First-principles data

crystal  symmetry  system  functional  remark  result
TiW2C2  No. 71  in the TiV2C2 lattice  r2SCAN  -  mean nearest-neighbour distance 2.027 Å; avg. NN distance at the W site (4 neighbors) 2.068 Å
Cs2Ag2SeTe  No. 187  in the Rb2Ag2SeTe lattice  r2SCAN  -  mean nearest-neighbour distance 3.020 Å; avg. NN distance at the Cs site (12 neighbors) 3.703 Å
Ca2LaC2  No. 166  in the Ca2LaN2 lattice  r2SCAN+D3(BJ)  -  mean nearest-neighbour distance 2.518 Å; avg. NN distance at the C site (6 neighbors) 2.575 Å
Ca2ZrTiO6  No. 12  in the Sr2ZrTiO6 lattice  r2SCAN  -  mean nearest-neighbour distance 2.095 Å; avg. NN distance at the Ca site (5 neighbors) 2.478 Å
ZrCu2  P21/m  on the lattice of ZrGe2  r2SCAN  -  mean nearest-neighbour distance 2.634 Å; average Cu-site bond length (first coordination sphere) 2.769 Å
Pd3TeSe5  No. 156  in the Pt3TeSe5 lattice  r2SCAN+D3(BJ)  -  mean nearest-neighbour distance 2.552 Å; avg. NN distance at the Pd site (6 neighbors) 2.557 Å
CaHgNi4  F-43m  -  r2SCAN  doubtful: the cells may be in different spin or electronic states, so their differences needn't come from the stated change  mean nearest-neighbour distance 2.602 Å; a-axis lattice constant 6.983 Å; avg. NN distance at the Hg site (16 neighbors) 2.926 Å
Ti2Ni3Al  No. 123  in the Ti2Ru3Al lattice  PBEsol  -  mean nearest-neighbour distance 2.611 Å; avg. NN distance at the Ni site (8 neighbors) 2.618 Å